DFT results

NaBaYWO₆ [F4̄3m, #216] by BLYP => computed band gap 2.33 eV
ordered Zr₀.₇₅Ti₀.₂₅S₂ [R3̄m, #166] by DFT (PBEsol) => volume 21.7 Å^3/atom
Zn₂SnSe₄ [I4̄, #82] by OFR2 => computed smallest valence-to-conduction band gap at the same k-point 1.001 eV
MgHg₃ZnTe₅ [R3m, #160] by MACE-MPA-0 (machine-learned potential) (remark: without LO-TO splitting) => ω_max(Γ) 245 cm⁻¹
RbGeSbI₆ [P312, #149] by DFT (PBEsol) => lowest zone-center optical phonon frequency (negative if imaginary) 13.76 cm⁻¹, average electronic part of the relative permittivity 5.106, directionally averaged long-wavelength refractive index 2.260
Mg₂Pb₂SSe₃ [P3m1, #156] by PET-OMat-S+D3(BJ) (machine-learned potential) => formation energy per atom -0.79 eV/atom
Cs₂Y₂S₃Te [P3m1, #156], -4.5% biaxial strain in the (0001) plane by SCAN => E_strained − E_unstrained 38.08 meV per atom, direction-averaged in-plane stress σip (positive for tension) -4.460 GPa
Sr2SeH2 [I4/mmm] by DFT (LDA) (remark: without LO-TO splitting) => ω_max(Γ) 964 cm⁻¹
ScPt₂Zn₃ [P6/mmm, #191], +1% biaxial strain in the (0001) plane, other dimensions held by hybrid DFT (HSE06) => computed band gap 0.00 eV
Sc6Co2Ni3Pt [I4mm] by DFT (PBEsol) => formation energy per atom -0.58 eV/atom
B₅NAs₄ [Imm2, #44] by DFT (PBEsol) => formation energy per atom 0.00 eV/atom
PbBe₃TeSSe₂ [Cm, #8] by HLE17 => electron effective mass 0.63 mₑ
Pt₂Co₃ [R3̄m, #166] by DFT (r2SCAN) => vt (polycrystal) 2.709 km/s, elastic Debye temperature θD 384.0 K
MgIr₂Ga [P4/mmm, #123], +0.75% biaxial strain in the (100) plane by hybrid DFT (HSE06) => volume 14.1 Å^3/atom
Co₂ZrGe₂ [I4/mmm, #139], -1.6% biaxial strain in the (110) plane by DFT (r2SCAN) => a 3.786 Å, lattice constant c 9.822 Å, calculated density 8.361 g/cm³, avg. NN distance rNN 2.397 Å, shortest center-to-vertex distance in the Zr coordination polyhedron 2.900 Å, first-shell Zr bond distance (max.) 3.100 Å
V₂Sn [I4/mmm, #139], -2% biaxial strain in the (100) plane by PBEsol+DMFT => largest long-lived d-shell local moment in the paramagnetic state 0.192 Bohr magnetons, largest unscreened (instantaneous) d-shell local moment 1.922 Bohr magnetons, mass enhancement m*/m 1.335
Sb₂CrO₂Te₃ [I4/mmm, #139], on the lattice of Sb2CrO2Se3 by DFT (r2SCAN) (remark: without LO-TO splitting) => ω_max(Γ) 435 cm⁻¹
Cu₂ZnBr₄ [P4̄2m, #111], at 3 GPa by TASK => computed smallest valence-to-conduction band gap at the same k-point 2.433 eV
IrPdNi₂Si₂ [P4mm, #99] by vdW-DF3-opt2 => volume 12.5 Å^3/atom
KZnSb [P6̄m2, #187] by GW (G0W0 from HSE06) => computed band gap 1.42 eV
Nb₅Pt [Cmmm, #65] by hybrid DFT (HSE06) => volume 17.2 Å^3/atom
Al [Fm-3m], -1.2% uniaxial strain along [111] by DFT (r2SCAN) => ρ(300 K) 2.1 μΩ-cm [expt.: unstrained Al (Fm-3m): resistivity 2.65 μΩ cm (293 K)]
AuInTe₄ [C2/m, #12] by hybrid DFT (HSE06) => bulk modulus K 26 GPa
SrAuZn₃ [I4mm, #107] by DFT (PBEsol) => ρ0λ within the basal plane 9.299 10⁻¹⁶ Ω m², ρλ along the c-axis 16.68 10⁻¹⁶ Ω m², ν (Hill average) 0.362, polycrystalline longitudinal sound velocity 3.408 km/s, vt (polycrystal) 1.583 km/s, elastic Debye temperature θD 195.2 K